BaPdMnGa (No. 160) by DFT-PBEsol => magnetic moment per atom 0.85 Bohr magnetons per atom
PtPd3Ni4 (No. 8), moments aligned ferromagnetically by DFT-r2SCAN => magnetic moment per atom 0.58 Bohr magnetons per atom
ZrNi4Sb (No. 216), biaxial ε∥ = -1.2%, (001) plane by DFT-HSE06 => magnetic moment per atom 0.20 Bohr magnetons per atom
L12 Fe3Ga, ε_[111] = -1.5%, uniaxial by DFT-HSE06 => magnetic moment per atom 1.95 Bohr magnetons per atom
Mn3Ge (No. 221), parallel spin alignment by DFT-HSE06 => magnetic moment per atom 2.38 Bohr magnetons per atom; vs lab value: Mn3Ge (D0_22, I4/mmm): saturation moment per atom 0.23 μB (298 K, composition Mn3.4Ge)
RbNiVO4 (No. 62) by PBE+U => magnetic moment per atom 0.00 Bohr magnetons per atom
Fe4Pt (No. 87), parallel spin alignment by DFT (LDA) => magnetic moment per atom 2.12 Bohr magnetons per atom
Mn2V3AlS8 (No. 166) by DFT-r2SCAN => magnetic moment per atom 0.29 Bohr magnetons per atom
ZrCrGaC (No. 156) by DFT-HSE06 => magnetic moment per atom 0.53 Bohr magnetons per atom
Co2PtNi (No. 51), P = 4 GPa by DFT-PBEsol => magnetic moment per atom 1.06 Bohr magnetons per atom
Mn4GaAl3 (No. 47), moments aligned ferromagnetically by DFT-r2SCAN => magnetic moment per atom 1.36 Bohr magnetons per atom
CaReF6 (No. 148) by DFT (LDA) => magnetic moment per atom 0.38 Bohr magnetons per atom
oxygen (O) (No. 92), P = 4 GPa by HSE06+D3(BJ) => magnetic moment per atom 1.00 Bohr magnetons per atom
C15 PuNi2 (No. 227) by DFT-HSE06 => magnetic moment per atom 1.68 Bohr magnetons per atom
CaCePd2As2 (Pmma) by DFT-r2SCAN => magnetic moment per atom 0.11 Bohr magnetons per atom
U2NiZnSn2 (No. 187) by DFT-r2SCAN => magnetic moment per atom 1.04 Bohr magnetons per atom